Relaxed structures from a DFT study of Si on Mg's site in Mg3CdTe4 (P-43m)

They can include metastable forms and reference structures, such as a clean host or a free molecule. Learned potentials proposed many of the starting structures, and made any amorphous part.

A periodic cell (Cd6Mg17SiTe24, charge +2), relaxed in r2SCAN+rVV10:
48
Lattice="6.4584 -6.4584 6.4584 6.4584 -6.4584 -6.4584 6.4584 12.9167 0" pbc="T T T"
Te 8.076 1.67 -4.777
Te 11.303 4.781 -4.779
Te 7.945 -4.717 -4.697
Mg 9.709 -0.005 -3.316
Mg 9.678 6.46 -3.312
Si 6.462 -3.234 -3.218
Mg 12.949 3.147 -3.225
Mg 9.682 -6.471 -3.133
Te 4.977 -4.709 -1.74
Te 7.948 -1.753 -1.745
Te 11.262 1.578 -1.651
Te 8.12 4.87 -1.655
Te 11.323 -4.874 -1.601
Te 14.572 -1.656 -1.643
Te 4.789 1.692 -1.604
Te 14.592 4.755 -1.604
Mg 9.688 3.224 -0.052
Cd 6.556 -6.499 0.007
Cd 13.046 -6.447 0.002
Mg 9.705 -3.31 -0.005
Mg 3.211 -3.155 -0.005
Mg 16.149 -3.234 0.005
Cd 6.367 0.029 0.007
Cd 12.932 -0.022 -0.026
Cd 19.251 -0.024 -0.002
Mg 16.158 3.128 0.035
Mg 3.226 3.326 0.028
Cd 6.458 6.473 -0.028
Te 8.127 -4.856 1.65
Te 11.242 -1.634 1.573
Te 8.107 1.592 1.565
Te 11.266 4.861 1.563
Te 8.139 8.085 1.579
Te 4.787 -1.605 1.651
Te 14.505 1.648 1.657
Te 4.879 4.803 1.651
Te 11.435 -8.206 1.771
Mg 6.459 -3.229 3.21
Mg 12.886 -3.155 3.232
Mg 9.704 0.009 3.204
Mg 6.512 3.178 3.225
Mg 12.861 3.272 3.222
Mg 9.677 6.444 3.211
Mg 9.693 -6.448 3.322
Te 8.055 -8.052 4.849
Te 4.824 -4.816 4.795
Te 8.101 -1.645 4.792
Te 11.267 1.64 4.815

A periodic cell (Cd6Mg17SiTe24), relaxed in r2SCAN+rVV10 with forces of up to 0.11 eV/Å left:
48
Lattice="6.4584 -6.4584 6.4584 6.4584 -6.4584 -6.4584 6.4584 12.9167 0" pbc="T T T"
Te 8.123 -4.865 -4.886
Te 11.287 -1.64 -4.83
Te 8.105 1.628 -4.838
Te 11.292 4.824 -4.834
Mg 9.71 -6.47 -3.251
Si 6.48 -3.261 -3.231
Mg 9.7 0.002 -3.238
Mg 12.91 3.227 -3.23
Mg 9.681 6.438 -3.235
Te 8.109 -8.102 -1.658
Te 4.843 1.622 -1.661
Te 11.287 -4.827 -1.648
Te 8.124 -1.609 -1.612
Te 14.567 -1.644 -1.64
Te 11.284 1.636 -1.634
Te 8.093 4.803 -1.635
Te 11.255 8.05 -1.607
Cd 6.484 -6.481 -0.003
Cd 12.938 -6.46 -0.025
Mg 9.705 -3.236 -0.002
Mg 16.165 -3.234 -0.007
Cd 6.458 0.009 0.011
Cd 12.924 -0.011 -0.019
Mg 3.26 3.222 -0.025
Mg 9.691 3.224 0.002
Mg 16.148 3.209 -0.024
Cd 6.465 6.453 -0.007
Mg 9.681 9.673 0.012
Te 11.295 -8.105 1.593
Te 8.114 -4.837 1.627
Te 4.841 -1.659 1.629
Te 11.297 -1.64 1.628
Te 8.095 1.64 1.643
Te 14.564 1.62 1.62
Te 11.294 4.813 1.63
Te 8.087 8.086 1.645
Mg 9.709 -6.479 3.212
Mg 6.478 -3.25 3.223
Mg 12.933 -3.236 3.211
Mg 9.691 -0.01 3.214
Mg 6.462 3.235 3.23
Mg 12.918 3.2 3.208
Mg 9.697 6.449 3.217
Te 8.111 -1.648 4.809
Te 11.286 1.62 4.814
Te 14.576 4.783 4.787
Te 11.296 8.077 4.809
Cd 12.934 6.413 6.41

A periodic cell (Cd6Mg17SiTe24, charge -2), relaxed in r2SCAN+rVV10:
48
Lattice="6.4584 -6.4584 6.4584 6.4584 -6.4584 -6.4584 6.4584 12.9167 0" pbc="T T T"
Te 8.052 -5.179 -5.005
Te 11.324 4.738 -4.816
Mg 9.173 -0.518 -3.651
Si 7.306 -2.724 -3.635
Mg 9.593 -6.544 -3.22
Mg 12.916 -3.117 -3.196
Mg 12.927 3.152 -3.15
Mg 9.829 6.475 -3.176
Mg 6.405 3.194 -3.129
Te 4.991 -4.757 -1.753
Te 11.076 -4.652 -1.758
Te 11.172 1.513 -1.788
Te 8.219 11.138 -1.758
Te 8.184 4.79 -1.673
Te 14.594 -1.605 -1.588
Te 4.61 1.868 -1.486
Te 14.585 4.723 -1.521
Te 8.095 -1.259 -1.227
Cd 12.738 -6.279 -0.162
Mg 3.384 -3.332 -0.063
Cd 12.837 0.065 -0.075
Mg 9.749 3.136 -0.051
Cd 6.613 6.506 -0.086
Cd 12.861 6.491 -0.063
Mg 16.156 -3.264 0.026
Mg 9.828 -9.715 0.105
Mg 9.585 -3.137 0.082
Cd 6.211 0.27 0.156
Mg 2.746 3.606 0.535
Te 11.482 -8.049 1.641
Te 14.429 -4.772 1.57
Te 14.611 1.545 1.603
Te 11.306 4.78 1.61
Te 4.989 4.922 1.565
Te 8.164 8.125 1.63
Te 8.136 -4.914 1.668
Te 4.819 -1.671 1.696
Te 11.323 -1.622 1.671
Te 8.099 1.736 1.73
Mg 12.973 3.165 3.143
Mg 6.523 -3.259 3.227
Mg 9.689 0.005 3.218
Mg 9.707 6.428 3.197
Mg 9.854 -6.444 3.29
Te 8.018 -1.528 4.81
Te 11.32 1.642 4.804
Te 11.317 8.045 4.806
Cd 12.907 6.2 6.262

A periodic cell (Cd6Mg17SiTe24, charge -2, atomic moments summing to 0.8 μB), relaxed in r2SCAN+rVV10 with forces of up to 0.13 eV/Å left:
48
Lattice="6.4584 -6.4584 6.4584 6.4584 -6.4584 -6.4584 6.4584 12.9167 0" pbc="T T T"
Te 7.97 -5.012 -4.872
Te 11.261 4.769 -4.849
Si 7.827 -2.439 -3.812
Mg 9.564 -0.235 -3.389
Mg 9.592 -6.472 -3.216
Mg 12.913 -3.217 -3.184
Mg 6.431 3.197 -3.161
Mg 12.902 3.195 -3.242
Mg 9.822 6.535 -3.205
Te 4.987 -4.682 -1.795
Te 11.221 1.543 -1.742
Te 8.189 4.811 -1.706
Te 11.201 -4.795 -1.643
Te 14.566 -1.634 -1.61
Te 17.694 1.637 -1.636
Te 4.642 1.775 -1.561
Te 14.49 4.787 -1.603
Te 8.086 -1.432 -1.326
Mg 3.357 -3.284 -0.098
Cd 6.62 6.493 -0.085
Cd 12.792 6.529 -0.093
Mg 16.109 -3.283 0.028
Cd 12.855 -0.003 -0.03
Mg 9.707 3.167 -0.04
Mg 9.68 -9.636 0.065
Cd 12.75 -6.501 0.062
Mg 9.628 -3.235 0.058
Cd 6.262 0.173 0.088
Mg 3.047 3.383 0.304
Te 14.47 -4.833 1.631
Te 14.542 1.569 1.611
Te 11.267 4.805 1.606
Te 5.034 4.88 1.569
Te 8.159 8.142 1.603
Te 11.293 -8.178 1.739
Te 8.038 -4.869 1.654
Te 11.286 -1.656 1.674
Te 4.777 -1.638 1.688
Te 8.103 1.67 1.692
Mg 9.712 -6.476 3.205
Mg 6.452 -3.23 3.248
Mg 12.916 3.186 3.172
Mg 9.679 6.451 3.21
Mg 9.659 -0.036 3.252
Te 14.582 4.725 4.745
Te 11.285 1.617 4.819
Te 8.028 -1.599 4.862
Cd 12.895 6.331 6.329

A periodic cell (Cd6Mg17SiTe24, charge -3, atomic moments summing to 0.4 μB), relaxed in r2SCAN+rVV10:
48
Lattice="6.4584 -6.4584 6.4584 6.4584 -6.4584 -6.4584 6.4584 12.9167 0" pbc="T T T"
Mg 9.166 -2.839 -5.663
Te 11.309 4.743 -4.916
Te 7.839 -5.083 -4.811
Mg 9.569 -0.286 -3.418
Mg 12.987 3.236 -3.256
Mg 9.576 -6.432 -3.221
Mg 9.823 6.466 -3.247
Mg 12.881 -3.164 -3.118
Si 8.329 -2.698 -2.933
Te 4.94 -4.752 -1.785
Te 11.328 1.582 -1.789
Te 8.174 4.729 -1.783
Te 11.299 -4.896 -1.641
Te 14.594 -1.605 -1.588
Te 4.464 1.887 -1.552
Te 14.558 4.781 -1.558
Te 8.213 -0.749 -1.047
Mg 9.324 -3.254 -0.487
Cd 6.641 6.469 -0.189
Mg 3.342 -3.272 -0.142
Mg 9.656 3.051 -0.086
Cd 12.793 6.497 -0.079
Mg 16.126 -3.33 -0.009
Cd 12.814 -0.028 0.009
Mg 9.782 -9.631 0.104
Cd 12.791 -6.554 0.05
Cd 5.984 0.355 0.168
Te 8.06 -4.811 1.532
Te 11.205 -1.794 1.523
Te 5.089 4.899 1.522
Te 8.161 8.127 1.542
Te 14.496 -4.864 1.616
Te 14.57 1.558 1.594
Te 11.223 4.752 1.559
Te 4.737 -1.661 1.692
Te 11.401 -8.201 1.795
Te 8.045 1.71 1.779
Mg 9.784 -6.405 3.108
Mg 12.914 3.178 3.126
Mg 12.793 -3.324 3.247
Mg 6.496 -3.23 3.216
Mg 9.659 -0.134 3.154
Mg 9.679 6.441 3.167
Te 14.618 4.75 4.638
Te 11.278 1.573 4.736
Te 11.256 8.086 4.774
Te 8.076 -1.656 4.895
Cd 12.955 6.32 6.246

A periodic cell (Cd6Mg17SiTe24, charge -1, atomic moments summing to 0.4 μB), relaxed in r2SCAN+rVV10:
48
Lattice="6.4584 -6.4584 6.4584 6.4584 -6.4584 -6.4584 6.4584 12.9167 0" pbc="T T T"
Te 8.016 -5.019 -4.877
Te 11.285 4.773 -4.792
Si 7.4 -2.431 -3.983
Mg 9.505 -0.139 -3.307
Mg 9.62 -6.517 -3.203
Mg 12.916 -3.175 -3.204
Mg 6.423 3.247 -3.184
Mg 12.939 3.187 -3.199
Mg 9.808 6.515 -3.143
Te 5.01 -4.701 -1.785
Te 11.177 -4.747 -1.698
Te 11.221 1.565 -1.71
Te 8.137 4.826 -1.65
Te 8.161 11.174 -1.679
Te 14.574 -1.627 -1.604
Te 14.561 4.754 -1.551
Te 4.712 1.77 -1.545
Te 7.998 -1.508 -1.418
Cd 12.806 -6.381 -0.065
Mg 3.358 -3.352 -0.075
Cd 12.832 6.513 -0.085
Mg 9.752 -9.749 0.05
Mg 16.141 -3.251 0.036
Mg 9.617 -3.218 0.041
Cd 12.877 0.015 -0.026
Mg 9.709 3.196 -0.027
Cd 6.52 6.467 -0.015
Cd 6.302 0.149 0.127
Mg 3.027 3.345 0.193
Te 14.465 -4.797 1.621
Te 11.266 -1.629 1.644
Te 14.577 1.562 1.635
Te 11.299 4.801 1.611
Te 4.875 4.863 1.63
Te 8.14 8.097 1.627
Te 11.346 -8.083 1.655
Te 8.099 -4.897 1.657
Te 4.783 -1.668 1.671
Te 8.097 1.689 1.686
Mg 6.48 -3.251 3.213
Mg 9.678 0.004 3.242
Mg 12.94 3.188 3.182
Mg 9.701 6.429 3.212
Mg 9.745 -6.452 3.292
Te 8.03 -1.584 4.813
Te 11.294 1.635 4.831
Te 11.311 8.047 4.814
Cd 12.902 6.278 6.36

A periodic cell (Cd6Mg17SiTe24, charge +1, atomic moments summing to 0.6 μB), relaxed in r2SCAN+rVV10:
48
Lattice="6.4584 -6.4584 6.4584 6.4584 -6.4584 -6.4584 6.4584 12.9167 0" pbc="T T T"
Te 8.027 -4.785 -4.775
Te 11.308 -1.647 -4.813
Te 8.083 1.648 -4.795
Te 11.293 4.808 -4.8
Mg 9.697 -0.011 -3.265
Mg 9.685 6.463 -3.262
Mg 9.688 -6.465 -3.186
Si 6.459 -3.231 -3.225
Mg 12.934 3.188 -3.232
Te 4.896 -4.776 -1.672
Te 8.025 -1.684 -1.677
Te 11.304 -4.846 -1.624
Te 14.573 -1.651 -1.639
Te 11.278 1.604 -1.644
Te 4.803 1.663 -1.62
Te 8.103 4.841 -1.646
Te 14.577 4.785 -1.625
Cd 6.516 -6.486 0.004
Cd 12.983 -6.453 -0.003
Mg 9.696 -3.269 -0.009
Mg 3.22 -3.195 -0.005
Mg 16.15 -3.237 0.011
Cd 6.41 0.018 0.007
Cd 12.934 -0.018 -0.02
Cd 19.319 -0.015 -0.006
Mg 9.689 3.223 -0.033
Mg 16.155 3.178 0.021
Mg 3.226 3.275 0.02
Cd 6.453 6.463 -0.018
Te 8.111 -4.837 1.64
Te 4.807 -1.626 1.641
Te 11.264 -1.636 1.598
Te 8.101 1.616 1.6
Te 14.533 1.638 1.646
Te 11.275 4.838 1.595
Te 8.116 8.085 1.605
Te 11.35 -8.134 1.688
Mg 6.461 -3.23 3.223
Mg 12.898 -3.194 3.228
Mg 9.696 0.001 3.21
Mg 6.489 3.208 3.226
Mg 12.887 3.243 3.222
Mg 9.685 6.449 3.216
Mg 9.69 -6.453 3.274
Te 4.825 -4.82 4.809
Te 8.102 -1.641 4.808
Te 11.269 1.635 4.818
Te 14.534 4.837 4.829

A periodic cell (Cd6Mg17SiTe24, charge -1, atomic moments summing to 0.4 μB), relaxed in r2SCAN+rVV10 with forces of up to 0.12 eV/Å left:
48
Lattice="6.4584 -6.4584 6.4584 6.4584 -6.4584 -6.4584 6.4584 12.9167 0" pbc="T T T"
Cd 6.587 -6.369 -6.35
Te 11.312 4.792 -4.871
Te 8.102 1.602 -4.85
Te 7.914 -4.628 -4.642
Mg 9.608 -6.37 -3.357
Mg 9.711 -0.044 -3.26
Mg 12.959 3.19 -3.3
Mg 9.706 6.379 -3.255
Mg 6.457 3.185 -3.236
Si 5.584 -2.451 -2.457
Te 8.14 -8.129 -1.719
Te 11.282 -4.834 -1.687
Te 14.597 -1.653 -1.67
Te 11.331 1.595 -1.677
Te 8.152 -1.656 -1.617
Te 4.83 1.63 -1.612
Te 8.11 4.761 -1.647
Te 11.342 7.921 -1.641
Mg 3.396 -3.167 -0.175
Cd 12.966 -6.472 -0.106
Mg 16.158 3.16 -0.096
Cd 6.592 -6.529 0.022
Mg 9.696 -3.296 0.011
Mg 16.178 -3.264 -0.024
Cd 6.476 -0.042 -0.015
Cd 12.967 -0.027 -0.019
Mg 9.724 3.169 -0.028
Cd 6.529 6.446 0.011
Mg 3.159 3.102 0.081
Te 11.272 -8.097 1.46
Te 8.2 8.131 1.548
Te 11.319 -1.667 1.606
Te 8.114 1.624 1.636
Te 14.587 1.614 1.632
Te 4.84 4.797 1.586
Te 11.31 4.772 1.596
Te 8.169 -4.897 1.702
Te 4.833 -1.629 1.659
Mg 6.471 -3.263 3.208
Mg 9.707 -0.041 3.199
Mg 6.466 3.231 3.208
Mg 12.916 3.195 3.225
Mg 9.722 6.447 3.165
Mg 9.807 -6.624 3.303
Te 8.154 -1.699 4.793
Te 11.304 1.573 4.812
Te 14.487 4.805 4.837
Te 11.331 8.017 4.795

A periodic cell (Cd6Mg17SiTe24, charge -2), relaxed in r2SCAN+rVV10:
48
Lattice="6.4584 -6.4584 6.4584 6.4584 -6.4584 -6.4584 6.4584 12.9167 0" pbc="T T T"
Te 8.139 -4.915 -4.873
Te 11.239 -1.627 -4.803
Te 11.235 4.849 -4.819
Mg 9.693 -6.527 -3.241
Mg 12.894 -3.204 -3.194
Mg 9.677 0.075 -3.224
Mg 12.864 3.285 -3.178
Mg 9.557 6.435 -3.213
Si 6.74 -3.765 -2.647
Te 11.266 -4.817 -1.637
Te 14.527 -1.598 -1.617
Te 8.193 -1.513 -1.556
Te 4.785 1.597 -1.605
Te 17.695 1.627 -1.611
Te 11.224 1.708 -1.588
Te 8.013 4.743 -1.595
Te 14.632 4.708 -1.622
Te 8.069 11.226 -1.622
Te 10.974 7.732 -1.333
Cd 7.498 -5.522 -0.908
Mg 9.626 -3.253 0.041
Mg 16.107 -3.218 0.014
Cd 6.479 0.03 0.028
Cd 12.875 0.05 0.003
Mg 3.184 3.226 -0.002
Cd 6.465 6.457 0.031
Mg 9.625 9.628 0.03
Mg 9.759 -9.649 0.119
Cd 12.773 -6.506 0.057
Mg 9.738 3.355 0.139
Te 14.498 -4.815 1.621
Te 4.862 -1.685 1.605
Te 14.496 1.656 1.65
Te 11.411 4.948 1.587
Te 11.277 -1.621 1.653
Te 8.094 1.68 1.684
Te 8.009 8.089 1.732
Te 11.419 -8.214 1.754
Te 8.171 -4.858 1.803
Mg 9.761 -6.604 3.22
Mg 12.807 3.27 3.21
Mg 9.736 6.4 3.179
Mg 6.451 -3.268 3.257
Mg 12.851 -3.269 3.255
Mg 9.663 -0.003 3.253
Te 8.05 -1.608 4.848
Te 11.256 1.623 4.864
Cd 12.909 6.448 6.413

A periodic cell (Cd6Mg17SiTe24, charge -2, atomic moments summing to 0.8 μB), relaxed in r2SCAN+rVV10:
48
Lattice="6.4584 -6.4584 6.4584 6.4584 -6.4584 -6.4584 6.4584 12.9167 0" pbc="T T T"
Te 8.113 -5.017 -5.011
Te 11.226 -1.663 -4.774
Te 8.082 1.612 -4.796
Te 11.199 4.833 -4.78
Mg 12.923 -3.208 -3.163
Mg 9.676 0.025 -3.167
Mg 12.874 3.281 -3.174
Mg 9.565 6.467 -3.155
Mg 9.651 -6.375 -3.119
Si 7.826 -3.912 -2.554
Te 4.768 1.597 -1.658
Te 11.003 8.215 -1.7
Te 11.417 -4.873 -1.553
Te 14.556 -1.588 -1.613
Te 11.234 1.694 -1.587
Te 17.648 1.669 -1.645
Te 8.005 4.775 -1.584
Te 14.584 4.766 -1.593
Te 8.117 -1.446 -1.44
Cd 6.954 -5.716 -0.716
Mg 9.645 -3.318 -0.06
Mg 16.102 -3.239 0.023
Cd 12.872 0.026 0.014
Mg 3.204 3.195 -0.011
Cd 6.391 6.46 0.02
Mg 9.749 -9.617 0.142
Cd 12.851 -6.605 0.149
Cd 6.336 0.062 0.128
Mg 9.717 3.338 0.112
Mg 9.581 9.676 0.065
Te 11.389 5.006 1.503
Te 11.265 -1.665 1.623
Te 14.488 1.645 1.635
Te 8.136 -4.852 1.726
Te 4.763 -1.647 1.718
Te 8.089 1.69 1.684
Te 7.982 8.079 1.704
Te 11.46 -8.294 1.818
Mg 12.8 3.294 3.137
Mg 9.745 -6.632 3.164
Mg 6.451 -3.253 3.246
Mg 12.874 -3.266 3.238
Mg 9.662 -0.027 3.218
Mg 9.719 6.422 3.158
Te 8.083 -1.638 4.838
Te 11.238 1.644 4.812
Te 14.478 4.778 4.794
Cd 12.777 6.384 6.347

A periodic cell (Cd6Mg17SiTe24), relaxed in r2SCAN+rVV10:
48
Lattice="6.4584 -6.4584 6.4584 6.4584 -6.4584 -6.4584 6.4584 12.9167 0" pbc="T T T"
Te 7.992 -4.734 -4.782
Te 11.276 4.797 -4.819
Mg 9.664 -0.017 -3.295
Mg 9.72 6.509 -3.298
Mg 9.647 -6.412 -3.215
Mg 6.458 3.25 -3.194
Mg 12.931 3.2 -3.233
Si 7.538 -4.267 -2.174
Te 4.919 -4.717 -1.716
Te 7.993 -1.665 -1.696
Te 11.256 1.603 -1.659
Te 8.132 4.89 -1.655
Te 11.239 -11.225 -1.614
Te 11.298 -4.798 -1.639
Te 14.542 -1.613 -1.626
Te 4.753 1.668 -1.634
Te 14.518 4.829 -1.631
Mg 9.674 -3.203 -0.012
Mg 16.098 -3.239 0.015
Mg 3.263 -3.137 -0.02
Cd 6.351 0.011 -0.009
Cd 12.907 0.022 0.023
Cd 19.286 0.015 -0.006
Mg 9.686 3.238 -0.029
Mg 3.202 3.308 0.013
Cd 12.838 6.438 0.027
Cd 6.463 6.492 -0.021
Mg 9.732 -9.546 0.076
Cd 12.758 -6.524 0.094
Te 8.063 -4.81 1.624
Te 14.493 -4.83 1.636
Te 11.274 -1.626 1.649
Te 8.088 1.61 1.573
Te 14.547 1.692 1.624
Te 4.862 4.831 1.629
Te 8.136 8.121 1.585
Te 4.815 -1.617 1.692
Te 11.241 4.807 1.672
Te 11.382 -8.213 1.795
Mg 9.734 -6.485 3.118
Mg 9.669 0.01 3.232
Mg 6.495 3.217 3.218
Mg 9.676 6.493 3.248
Mg 6.483 -3.224 3.269
Mg 12.932 3.259 3.27
Te 8.094 -8.004 4.836
Te 11.261 1.659 4.828
Te 8.055 -1.57 4.854

A periodic cell (Cd6Mg17SiTe24, charge -1, atomic moments summing to 0.4 μB), relaxed in r2SCAN+rVV10:
48
Lattice="6.4584 -6.4584 6.4584 6.4584 -6.4584 -6.4584 6.4584 12.9167 0" pbc="T T T"
Te 8.094 -4.9 -4.888
Te 11.263 -1.63 -4.814
Te 11.257 4.821 -4.813
Mg 9.603 6.448 -3.267
Mg 9.646 -6.456 -3.194
Mg 12.905 -3.219 -3.195
Mg 9.63 -0.005 -3.237
Mg 6.443 3.209 -3.206
Mg 12.882 3.214 -3.203
Si 7.209 -4.101 -2.346
Te 14.569 -1.6 -1.656
Te 11.061 8.167 -1.677
Te 11.269 -4.82 -1.609
Te 4.79 1.628 -1.622
Te 11.216 1.642 -1.629
Te 17.692 1.657 -1.625
Te 14.594 4.724 -1.632
Te 8.061 4.82 -1.615
Te 8.078 -1.567 -1.536
Cd 6.725 -6.13 -0.301
Mg 9.652 -3.234 0.031
Mg 16.108 -3.227 0.008
Cd 12.896 0.019 -0.027
Mg 3.194 3.244 -0.002
Cd 6.423 6.489 -0.018
Mg 9.77 -9.619 0.124
Cd 12.762 -6.538 0.097
Mg 3.175 -3.156 0.068
Cd 6.427 0.073 0.071
Mg 9.742 3.329 0.05
Te 11.417 5.002 1.496
Te 14.507 -4.831 1.619
Te 11.298 -1.627 1.646
Te 14.505 1.656 1.609
Te 8.054 8.094 1.648
Te 4.849 -1.629 1.687
Te 8.126 1.701 1.66
Te 11.454 -8.27 1.805
Te 8.166 -4.825 1.761
Mg 9.794 -6.588 3.187
Mg 9.685 0.003 3.233
Mg 12.872 3.306 3.158
Mg 9.738 6.454 3.165
Mg 6.481 -3.236 3.287
Te 11.269 1.686 4.8
Te 14.526 4.826 4.812
Te 8.069 -1.577 4.857
Cd 12.86 6.44 6.401

A periodic cell (Cd6Mg17SiTe24), relaxed in r2SCAN+rVV10:
48
Lattice="6.4584 -6.4584 6.4584 6.4584 -6.4584 -6.4584 6.4584 12.9167 0" pbc="T T T"
Te 11.297 -1.631 -4.803
Te 8.041 1.626 -4.812
Te 11.275 4.805 -4.756
Te 7.979 -4.802 -4.74
Si 7.528 -2.198 -4.264
Mg 9.636 -6.486 -3.172
Mg 9.658 -0.015 -3.208
Mg 12.963 3.22 -3.197
Mg 9.765 6.513 -3.103
Te 4.96 -4.694 -1.755
Te 11.246 -4.783 -1.691
Te 7.967 -1.694 -1.668
Te 14.559 -1.661 -1.596
Te 11.284 1.621 -1.633
Te 4.776 1.694 -1.624
Te 8.093 4.816 -1.628
Te 8.102 11.27 -1.57
Te 14.565 4.798 -1.534
Cd 12.781 6.51 -0.069
Mg 9.755 9.562 -0.051
Cd 12.82 -6.414 -0.039
Mg 9.63 -3.284 -0.01
Cd 6.327 0.01 0.008
Cd 12.918 0.002 0.02
Cd 19.293 -0.042 -0.002
Mg 9.684 3.213 0.005
Mg 16.179 3.151 0.043
Cd 6.469 6.458 0.001
Mg 16.155 -3.251 0.05
Mg 3.17 3.251 0.061
Te 8.091 -4.903 1.636
Te 11.222 -1.646 1.6
Te 8.076 1.581 1.602
Te 11.281 4.802 1.641
Te 8.106 8.072 1.645
Te 11.383 -8.172 1.729
Te 4.759 -1.652 1.652
Te 14.564 1.599 1.686
Mg 6.472 -3.243 3.195
Mg 12.892 -3.192 3.218
Mg 9.673 -0.011 3.245
Mg 6.5 3.233 3.205
Mg 12.931 3.236 3.248
Mg 9.677 6.415 3.234
Mg 9.695 -6.476 3.294
Te 8.045 -1.628 4.83
Te 11.274 1.629 4.833
Te 11.285 8.079 4.801

A periodic cell (Cd12Mg35SiTe48, charge +2), relaxed in r2SCAN+rVV10:
96
Lattice="6.4584 12.9167 6.4584 6.4584 6.4584 -12.9167 -6.4584 12.9167 -6.4584" pbc="T T T"
Te 1.481 21.119 -17.617
Mg 3.241 19.359 -16.061
Te 4.83 14.525 -14.528
Te 1.635 17.706 -14.549
Te 4.783 27.422 -14.544
Mg 3.243 16.13 -12.887
Cd 0.106 19.332 -12.859
Mg 3.243 22.525 -12.898
Te 1.66 14.513 -11.259
Te 8.092 14.579 -11.254
Te -1.624 17.757 -11.303
Te 4.815 17.757 -11.281
Te 8.091 21.029 -11.279
Te 4.797 24.186 -11.312
Te 4.986 11.178 -11.163
Te 1.633 21.023 -11.242
Si 6.459 9.686 -9.679
Mg -0.002 16.134 -9.672
Mg 6.459 16.199 -9.677
Mg 3.238 19.369 -9.652
Mg 6.46 22.612 -9.677
Mg 3.227 25.806 -9.675
Mg 6.459 29.012 -9.681
Mg 3.219 12.925 -9.602
Mg -0.005 22.601 -9.628
Te 4.984 8.205 -8.194
Te 7.933 11.17 -8.194
Te 1.614 11.279 -8.089
Te -1.673 14.556 -8.055
Te 4.824 14.583 -8.1
Te 1.62 17.737 -8.085
Te 8.102 17.763 -8.078
Te 4.82 21.03 -8.084
Te 1.633 24.197 -8.072
Te 4.819 27.45 -8.087
Te 8.125 24.195 -8.048
Mg 9.673 16.137 -6.469
Mg -3.217 16.217 -6.458
Cd 12.811 19.339 -6.495
Cd 6.441 19.383 -6.461
Mg 9.678 22.534 -6.458
Mg 3.232 29.057 -6.464
Mg -3.233 9.683 -6.444
Mg 3.219 9.764 -6.442
Cd -0.002 12.933 -6.437
Cd 6.355 12.966 -6.407
Mg 3.227 16.173 -6.44
Cd 0.014 19.391 -6.446
Mg 3.216 22.598 -6.436
Cd 6.448 25.823 -6.442
Te 1.664 8.1 -4.859
Te -1.666 11.314 -4.808
Te 4.828 11.268 -4.793
Te 1.655 14.545 -4.826
Te 8.102 14.514 -4.844
Te -1.618 17.727 -4.809
Te 4.84 17.744 -4.812
Te 11.283 17.709 -4.808
Te 1.623 21.016 -4.79
Te 8.08 21.024 -4.806
Te 4.81 24.201 -4.809
Mg 9.683 19.371 -3.302
Mg 3.24 6.47 -3.234
Mg 0.004 9.687 -3.235
Mg 3.231 12.928 -3.203
Mg 0.037 16.139 -3.226
Mg 6.487 16.154 -3.234
Mg 3.229 19.37 -3.227
Mg -0.024 22.598 -3.202
Mg 6.423 22.606 -3.221
Mg 3.216 25.833 -3.223
Te 1.636 4.815 -1.651
Te 4.805 8.082 -1.612
Te 1.629 11.276 -1.638
Te -1.621 14.556 -1.639
Te 4.847 14.566 -1.645
Te 1.643 17.735 -1.634
Te 8.141 17.78 -1.643
Te 4.809 21.015 -1.628
Te 1.62 24.222 -1.591
Cd 0.106 6.511 -0.034
Mg 3.237 9.71 0.006
Cd 0.02 12.916 0.014
Cd 6.45 12.92 0.005
Mg 3.239 16.14 -0.008
Cd 0.012 19.361 -0.001
Cd 6.453 19.38 -0.014
Te 8.104 14.552 1.631
Te 4.83 17.746 1.621
Te 1.644 20.994 1.642
Te 4.828 11.285 1.65
Mg 3.24 6.46 3.162
Mg 3.217 12.919 3.212
Mg 6.462 16.148 3.188
Mg 3.236 19.355 3.23
Te 4.823 14.571 4.804
